Computed values

## K2MnAuF8 (C2/m, No. 12)
HSE06+D3 results
enthalpy of formation: -2.3 eV/atom

## Cs2Hg3I8 (Cm, No. 8)
DFT-PBE results
enthalpy of formation: -0.7 eV/atom

## Tm3Co3Ni4B2 (R3m, No. 160)
DFT-PBE results
enthalpy of formation: -0.5 eV/atom

## RbVMoCl6 (P3m1)
r²SCAN+U results
enthalpy of formation: -1.6 eV/atom